Calculated properties

Calculations on Ruddlesden-Popper Sr<sub>2</sub>HfO<sub>4</sub> [I4/mmm] with HSE06 yield a calculated energy band gap of 5.3 eV.

Calculations on the (101) surface of SrPdCd4 [Pmma] with r²SCAN yield a vacuum work function of 3.3 eV.

With r²SCAN+rVV10, we obtain for NaInSn<sub>2</sub> [P2<sub>1</sub>2<sub>1</sub>2<sub>1</sub>] (temperature: 300) a r2SCAN Boltzmann-transport lattice thermal conductivity κ<sub>l</sub> along the best-conducting direction at 300 K of 1.08 W/m·K, an isotope-pure κ<sub>ph</sub> at T = 300 K, averaged over directions (BTE, r2SCAN) of 0.89 W/m·K, a relative weight of four-phonon processes in the scattering of heat-conducting phonons at 300 K (r2SCAN Boltzmann transport) of 12.0 %, a Λ<sub>50</sub> at 300 K (phonon BTE, r2SCAN) of 25.9 nm, a r2SCAN-BTE κ<sub>l</sub> ∥ a at 300 K of 1.08 W/m·K and a κ<sub>L</sub> along b at 300 K (r2SCAN, phonon BTE) of 0.78 W/m·K.

With HSE06, we obtain for In<sub>2</sub>TeS<sub>2</sub> [Cmc2<sub>1</sub>] a calculated minimum direct band gap of 1.74 eV.

Calculations on Fe<sub>7</sub>Ni<sub>5</sub> [Cmmm] (elements: metals) with r²SCAN yield a formation energy E<sub>f</sub> of the most favorable swap defect between two different elements of 0.01 eV.

With r²SCAN, we obtain for HfAs [Fm-3m] a mean atomic volume of 20 Å³/atom.

With r²SCAN, we obtain for CuHg2BSe4 [I-4] a heat of formation of -0.2 eV per atom.

Calculations on Ti<sub>2</sub>In<sub>4</sub>N [P-3m1] (no spin) with r²SCAN yield a heat of formation of -0.6 eV per atom.

With r²SCAN, we obtain for a dilute P dopant in ScHf<sub>2</sub>N<sub>2</sub> [Immm] a solution energy of P of -1.36 eV, an enthalpy of solution of P at saturation of 1.79 eV and a misfit volume of P of 13.1 Å³.

Calculations on Ra2Ba3Ta4O15 [P-3m1] with r²SCAN yield a crystal density of 8.60 g/cm3 and a cohesive energy E<sub>c</sub> of 6.77 eV per atom.

Calculations on ScMoO<sub>4</sub> [P-1] with HSE06 yield a calculated minimum direct band gap of 1.92 eV.

Calculations on K<sub>3</sub>Tl(TeO<sub>3</sub>)<sub>2</sub> [P-3] with HSE06 yield a calculated minimum direct band gap of 4.12 eV and a calculated electronic band gap E<sub>g</sub> with SOC included of 3.44 eV.

Calculations on RbUO3 [Pm-3m] with a search for hops corrected in HSE06 (with a learned potential, which alone relaxed some or all structures) (remark: here with no correction for the supercell's size) yield a HSE06 3D percolation barrier for interstitial H migration of 0.623 eV.

Calculations on the (102) YZrRu<sub>2</sub> surface [P4/mmm] with r²SCAN yield a specific surface energy of 2.0 J m-2.

Calculations on the (111) CsCl-type NiIn surface (no spin) with r²SCAN yield a vacuum work function of 4.5 eV.

Calculations on CaFe2O(AsO4)2 [Pnma] with r²SCAN+U yield a shear modulus of 40 GPa and an E of 102 GPa.